Within PBEsol, AgAl5 (P-3m1) is found to have an electronic density of states near the Fermi level (within about 0.4 eV) of 0.382 states/eV per atom.
Within TM, Zr3Zn3N (Fd-3m) is found to have an electronic density of states near the Fermi level (within about 0.4 eV) of 0.645 states/eV per atom.
Within rev-vdW-DF2, a slab cut parallel to the (110) plane of PtAg (about 8 Å thick ({100} on the underlying cubic axes)) is found to have an electron work function of 5.2 eV.
Within PBEsol, a neutral Si vacancy in BaGa3Si (I4mm) (45-atom cell) is found to have an electronic density of states near the Fermi level (within about 0.4 eV) of 0.302 states/eV per atom.
A slab cut parallel to the (10-10) plane of Hf2Ni4ZnGa (about 10 Å thick, with Co for the outermost Ni) was studied in HSE06, where its calculated VBM–CBM gap equals 0.0 eV.
Within r²SCAN, MgHf12In3 (P4/mmm) is found to have a formation energy of -0.1 eV/atom.
A (001) slab of TiNb4 (C2/m) (8.3 Å film) was studied in PBEsol, where its surface energy per unit area equals 2.7 J m-2.
The (11-20) surface of CsLiTlBi (R3m) (9.8 Å film) was studied in BEEF-vdW, where its ionisation energy equals 3.3 eV.
A (010) slab of Hf3NbCN2 (Imm2) (6.8 Å film) was studied in r²SCAN, where its electron work function equals 3.0 eV.
Within MS2, a (010) slab of Cd2HgSeTe2 (Cm) (9.0 Å film) is found to have an ionisation energy of 5.4 eV.
Within MACE-MPA-0 (machine-learned potential), an indium atom occupying a tin lattice site in Cs2SnHgBr6 (Fm-3m) (1 in 4) is found to have an energy of substitution of -0.3 eV.
Within PBEsol, an aluminum atom occupying a silicon lattice site (next to 4 C) in GeSi5C5Sn (P2) (1 in 10) is found to have a calculated electronic gap between occupied and empty levels of 0.000 eV.